According to RPBE on r2SCAN geometries, dissolved Ag in TiC (space group Fm-3m) (rich limits set by the pure elements or spontaneous vacancies, ignoring other compounds) (remark: the same calculation in r2SCAN missed its lab check) has an equilibrium activation energy of diffusion by C vacancies, from its most stable site (Ti-rich) of 2.69 eV and an equilibrium activation energy of diffusion by C vacancies, from its most stable site (C-rich) of 3.19 eV.